DFT results

When HfNb5Pd4Al6 [Amm2] is calculated with r2SCAN+SOC (remark: doubtful: it includes the strain energy of another functional's geometry), the energy of mixing from Hf3Pd2Al3 and Nb3Pd2Al3 in the P-62m structure is 5.237 meV/atom.
When Al6Hf3Nb3Pd4 [Amm2, orthorhombic] is calculated with mBEEF (remark: doubtful: it includes the strain energy of another functional's geometry), the energy of mixing from Hf3Pd2Al3 and Nb3Pd2Al3 in the P-62m structure is 10.06 meV/atom.